r2SCAN run on amorphous InGaZnO4 (a-InGaZnO4), O atom (bonded to 2 In and 1 Ga at 1.86 to 2.11 Å), melt-quench model no. 6, without defects (remark: such values missed their lab check; a learned potential made the glass) finished: ¹⁷O QCC (C_Q) = 5.87 MHz, quadrupolar asymmetry parameter η_Q = 0.46
HSE06 on r2SCAN geometries run on In-Ga-Zn oxide (amorphous, 2:1:1 metal atomic ratio), O atom (bonded to 2 In and 2 Zn; 2.93 Å from the defect) at interstitial H (charge -1; as H on metal; nearest metals Zn at 1.6 Å, In at 2.0 Å, In at 2.4 Å, Zn at 2.8 Å and Ga at 3.7 Å) (remark: such values missed their lab check; a learned potential made the glass; usually not the lowest form at this charge; includes a lasting rearrangement of the glass) finished: ¹⁷O QCC (C_Q) = -1.79 MHz
LAK on r2SCAN geometries run on In-Ga-Zn oxide (amorphous, 5:1:3 metal atomic ratio), O atom (bonded to 2 Ga and 1 Zn; 2.83 Å from the defect) at an O vacancy holding two H (charge 0; as two H on metals; the missing O was bonded to 3 In and 1 Ga; nearest metals Ga at 1.9 Å, In at 2.3 Å, In at 2.3 Å, In at 2.4 Å and In at 3.5 Å) (remark: such values missed their lab check; a learned potential made the glass) finished: ¹⁷O QCC (C_Q) = 4.54 MHz
LAK on r2SCAN geometries run on amorphous In-Ga-Zn oxide (In:Ga:Zn = 1:3:2), O atom (bonded to 1 In and 2 Ga; 3.04 Å from the defect) at interstitial H (charge -1; as H on metal; nearest metals In at 1.8 Å, Zn at 2.2 Å, Zn at 2.9 Å, Zn at 2.9 Å and Ga at 3.1 Å) (remark: such values missed their lab check; a learned potential made the glass; usually not the lowest form at this charge; includes a lasting rearrangement of the glass) finished: ¹⁷O QCC (C_Q) = 4.23 MHz